First-principles data

formula, symmetry, functional, remark, CBM effective mass [m_e]
Br4CsCu2Li, I222, HISS+SOC, -, 0.48
AlGaGe4Sb2, I-4, HSE06, doubtful, 0.13